PBEsol predicts that the point defect Zr<sub>i</sub> in c-BN (in the lowest-energy configuration along its migration path) (remark: not checked against measurements) has a trace of the relaxation volume tensor for q = +2, E<sub>F</sub> at the VBM of 26.7 Å^3 and a relaxation volume in charge state +2 with the Fermi level at the conduction band minimum of 27.5 Å^3.
optB88-vdW//rev-vdW-DF2 predicts that SiH3SiH2 adsorbed on Si-terminated tetragonal MoSi2(112) precovered with 4.0 N(CH3)2 per nm² (lateral cell area: 1.24 nm²) (remark: the same calculation in rev-vdW-DF2 missed its lab check on clean surfaces) has a formation energy w.r.t. SiH<sub>4</sub>(g) + H<sub>2</sub>(g) of -0.37 eV and an adsorption energy relative to that on the clean surface (positive = destabilized) of 0.56 eV.
r²SCAN predicts that an O atom (neighbours Ga at 1.91 Å (which has 4 O), Ga at 1.92 Å (4 O), In at 2.12 Å (5 O); 1.93 Å from the defect) at an O vacancy (charge +1; the missing O was bonded to 1 In and 2 Ga; nearest metals Ga at 1.6 Å, Ga at 1.7 Å, In at 2.6 Å, Ga at 3.3 Å and In at 3.7 Å) in a-InGaO (In:Ga = 1:5) (remark: a learned potential made the glass; this form is never the stable one in HSE06) has a s-projected atomic spin population (PAW sphere) of 0.009 electrons and a p-electron spin moment of the atom within its PAW sphere of 0.045 electrons.
rev-vdW-DF2 gives the band of the O-H stretch of OH bonded to three Zn (3 modes per cell) at the reacting site before the step O-H* + MoO2Cl2 → O-MoO2Cl* + HCl on hydroxylated wurtzite ZnO(0001) surface at a bridging OH coverage of 5.6 nm⁻² (A<sub>cell</sub> = 1.1 nm²) (remark: not checked against measurements; the slab has an unscreened polarization field) an IR intensity per cell with the field normal to the surface of 2.5 km/mol.
RPBE gives MeNH2 adsorbed on Ru(0001), with a quarter layer of O in hcp hollows (2×2) (non-dissociative adsorption, θ = 0.99 nm⁻²) a shortest N_ads–Ru_surf bond distance of 2.29 Å.
HSE06-D3//r2SCAN+rVV10 gives iPrOH adsorbed on Si(100)-(2×1), with one NH2 and one H on each dimer, and every NH2 on the same side of the row (non-dissociative adsorption, θ = 0.85 nm⁻²) (remark: not checked against measurements) an adsorption energy, negative when adsorption is favourable of -0.69 eV.
harmonic transition-state theory on optB88-vdW//rev-vdW-DF2 gives the reaction CHCHC(O)CHCHC* → CCHCHC(O)CHC* + H* on Mo(110) (remark: the same calculation in rev-vdW-DF2 missed its lab check on barriers) a log10 k<sub>fwd</sub> (s⁻¹) at 200 °C of 6.3, a log10 k<sub>fwd</sub> (s⁻¹) at 300 °C of 7.6, a log10 k<sub>fwd</sub> (s⁻¹) at 400 °C of 8.4 and a log10 of the reverse rate constant in s⁻¹ at 300 °C, per site at unit coverages of 5.0.
r2SCAN+rVV10 predicts that wz-AlN with a cation-site Lu concentration of 33.3% ((0001) thin film under -2% biaxial strain, one quasirandom Al<sub>32</sub>Lu<sub>16</sub>N<sub>48</sub> supercell, monodomain state) (remark: not checked against measurements) has an e33 of 1.59 C/m², an e31 of -0.74 C/m², an e15 of -0.48 C/m² and an e31,f piezoelectric coefficient of a substrate-clamped film of -1.53 C/m².
r²SCAN gives the (40-41) twin boundary in WC-type TaN (remark: a lower structure may exist) a r<sub>max</sub> of interstitial sites (site centre to nearest nucleus) of 2.18 Å.
PBE0-D3(BJ) on r2SCAN+rVV10 geometries predicts that one Cl2 molecule in organosilicate glass (SiCOH) with two methyl groups to three Si (modelled as Si27C18O45H54) (remark: not checked against measurements; the glass is a bond-switching model; for the intact gas, which may also react with the glass) has a dissolution energy at the most favourable site (referenced to the free gas, negative for binding, 5-cell median) of -0.41 eV.
r2SCAN+rVV10 gives the band of the C-H stretch of CH3 bonded to N (the 3rd highest in wavenumber of 3 such; 3 modes per cell) at the reacting site after the step N-H* + SiMe2(NMe2)2 → N-SiMe(NMe2)2* + CH4 on β-Si3N4(0001) with 6.0 NH2 and 6.0 NH per nm² (1.5 nm² cell) (remark: such values missed their lab check in r2SCAN+rVV10; the product may have lower forms) a lower end of the band's harmonic frequency range of 2898 cm-1, a harmonic wavenumber of the highest mode in the band of 2924 cm-1, an ω<sub>harm</sub> for an E-field along the surface normal of 2922 cm-1 and a harmonic frequency ω as probed by a surface-parallel IR field of 2904 cm-1.
r²SCAN gives tin solute at the Σ7 CSL symmetric tilt boundary (321)[-111] in fcc gold (on the Au site under the strongest compression, 1 solute/0.95 nm²) (remark: this method missed its lab check) a segregation energy from substitutional solution in bulk gold (negative when the solute is bound) of -0.12 eV.
HSE06 gives the point defect V<sub>O</sub> in Si<sub>2</sub>N<sub>2</sub>O (Cmc2<sub>1</sub>) (charge +1, spin 1/2, about Cs symmetry, nucleus: O with 2 Si at 1.62 to 1.63 Å, 3.68 Å from the atom with the most spin, mean of 2 alike) (remark: this charge is never the stable one) a smallest-magnitude principal value of the ¹⁷O hyperfine tensor of -2.60 MHz, an oxygen-17 hyperfine interaction tensor eigenvalue with the middle absolute value of -2.67 MHz, a ¹⁷O principal hyperfine coupling constant (largest in magnitude) of -3.84 MHz and a core contribution to the ¹⁷O Fermi contact term of 0.23 MHz.
r2SCAN with HSE06 band edges predicts that a substitutional vanadium impurity at the Ga site in zinc blende GaAs (remark: spin-orbit coupling matters here, and is left out; less sure for a partly filled d or f shell; a charge may not be stable; this method missed its lab check) has a charge-state transition level (0/−) referenced to the VBM of 1.34 eV and a charge-state transition level (0/−) under the CBM of 0.02 eV.
HSE06 on r2SCAN+rVV10 geometries predicts that polar orthorhombic ZrO<sub>2</sub> (space group 29) with a cation-site Sn fraction of 3.12% (stress-free, one Zr<sub>31</sub>SnO<sub>64</sub> SQS, most favourable unconstrained ferroelectric reversal path identified in a cell of 32 f.u.) has a theoretical electronic band gap (at the transition state) of 5.67 eV.
B2GP-PLYP-D3(BJ)//ωB97X-D3(BJ) predicts that the gas-phase dissociative ionization e⁻ + Ta(iPr)F4 → Ta(iPr)F3 + F⁺ + 2 e⁻ (remark: not checked against measurements) has a thermochemical reaction threshold ΔE(0 K) of 23.47 eV.